r²SCAN gives monoclinic gold aluminum germanide Au8Al2Ge (No. 12) a 46 component of the elastic stiffness tensor in Voigt notation of -3.2 GPa.